Computed values

Q: What does DFT-PBEsol give for BaSr3RhAu in Pmm2?
A: The atomic volume is 34 Å^3/atom.

Q: What does mTASK give for MgHgZnS3(010) in Imm2 (film 8.0 angstroms in thickness)?
A: The CBM depth below vacuum is 3.2 eV.

Q: What does HSE12s give for C49-titanium disilicide(110) (film 13.6 angstroms in thickness)?
A: The vacuum work function is 3.3 eV.
Measurements on TiSi2 (Fddd) find a work function of 3.95 eV.

Q: What does HSE12s+SOC give for Mg2IrSi2(100) in P4/mbm (film 15.5 angstroms in thickness) (remark: doubtful: it includes the strain energy of another functional's geometry)?
A: The E_surf is 1.8 J m-2.

Q: What does DFT-PBEsol give for AuAg3(001) in Cmcm (film 7.1 angstroms in thickness) (remark: doubtful: the k-mesh, or the interpolation on it, may be too coarse)?
A: The vacuum work function is 4.9 eV.

Task: estimate the DFT-HSE06 result for Ti3Ru(010) in Immm (film 6.7 angstroms in thickness).
Answer: calculated bandgap 0.0 eV

Task: estimate the LAK result for SnGe2SeTe2(010) in Cm (film 6.3 angstroms in thickness).
Answer: ionization potential (IP) 4.5 eV

Q: What does DFT-HSE06 give for a selenium-on-copper substitution (site 1 of 2) in CZTS (Cu2ZnSnS4) in I-4 (1 out of 8) (remark: doubtful: a hybrid seldom loses a moment, so this one has probably kept a false state from its start)?
A: The calculated largest E_g near the Fermi energy is 1.007 eV, the calculated gap between the highest occupied and lowest unoccupied levels is 0.000 eV, the total magnetization of the cell is 0.000 μB and the maximum atom-resolved spin moment is 0.000 μB.

Q: What does SCAN give for the (10-10) surface of Ta2Nb in P-3m1 (12.0 Å film)?
A: The vacuum work function is 3.9 eV.

Task: estimate the HSE12s result for YHf4Co5 in P4/mmm.
Answer: magnetic moment 0.5 μB per atom

Q: What does DFT-HSE06 give for the (010) surface of Y6Rh5Cu in Cmmm (21.5 Å film)?
A: The density of states within about 0.2 eV of the Fermi energy is 0.442 states/eV per atom.

Task: estimate the DFT-PBEsol result for a calcium-on-nickel substitution in Cu3Au-type Ni3Sn (dopant: Ca, 16.7%).
Answer: density of states within about 0.4 eV of the Fermi energy 0.777 states/eV per atom

Q: What does HSEsol give for Co8LiZn3Ge4 in I4/mmm (remark: doubtful: it includes the strain energy of another functional's geometry)?
A: The mixing enthalpy with respect to P4/mmm Co2ZnGe and P4/mmm Co2LiGe is -39.91 meV per atom.

Q: What does PET-MAD-S 1.6 (machine-learned potential) give for LaInZnTe3 in P21/m?
A: The Hill-averaged shear modulus G_H is 11.82 GPa, the E_VRH is 29.38 GPa, the ν (Hill average) is 0.242, the longitudinal sound velocity v_l (polycrystalline) is 2.535 km/s, the polycrystalline transverse sound velocity is 1.478 km/s and the θ_D from the mean sound velocity is 148.0 K.

Q: What does SCAN+rVV10 give for a tin-on-lead substitution (site 4 of 4) in Pb7STe6 in C2/m (1 out of 21) (remark: doubtful: it includes the strain energy of another functional's geometry)?
A: The substitution energy E_sub is 0.3 eV.

Q: What does DFT-HSE06 give for the (100) surface of BaRh2GeP in I4mm (6.0 Å film)?
A: The density of states within about 0.2 eV of the Fermi energy is 0.354 states/eV per atom.

Q: What does DFT-HSE06 give for a neutral zinc self-interstitial in Sr2AgZn4Ga3 in P-4m2 (30 atoms per supercell)?
A: The density of states within about 0.4 eV of the Fermi energy is 0.348 states/eV per atom.

Q: What does rMS-RPBEl give for a phosphorus-on-silicon substitution (site 5 of 6) in Si3C in P-1 (1 out of 24)?
A: The density of states within about 0.4 eV of the Fermi energy is 0.142 states/eV per atom.

Q: What does DFT-PBEsol give for BiMnSe3(100) in P21/m (film 12.0 angstroms in thickness)?
A: The density of states within about 0.2 eV of the Fermi energy is 0.476 states/eV per atom, the electron spin polarization in an energy window around E_F is -8.67 % and the maximum atom-resolved spin moment is 3.558 μB.

Task: estimate the PET-OMat-S (machine-learned potential) result for a neutral indium vacancy in Ca5Cu2In in Fmmm (32-atom simulation cell, with respect to the elemental phases).
Answer: formation enthalpy 1.6 eV

Q: What does DFT (LDA) give for neptunium diantimonide (NpSb2) in Cmce?
A: The magnetic moment is 1.2 μB per atom.

Task: estimate the WC result for a neutral O vacancy in Ba2CaBiO6 in R-3 (30-atom cell, from the pure elements) (remark: doubtful: it includes the strain energy of another functional's geometry).
Answer: formation enthalpy -0.4 eV

Q: What does r2SCAN+D3(BJ) give for a two-dimensional crystal of V2Se3 in C2/m (thickness 1 layer) (remark: doubtful: the smearing may have much effect on the result)?
A: The vacuum work function is 5.1 eV.

Q: What does PBEsol+D3 give for Hg substituting for Ga in ZnGa2Se4 in P-42m (1 in 8)?
A: The calculated largest E_g near the Fermi energy is 1.054 eV and the calculated gap between the highest occupied and lowest unoccupied levels is 0.000 eV.
Experiment gives undoped ZnGa2Se4 (phase not stated) a band gap of 2.2 eV (298 K, approximate).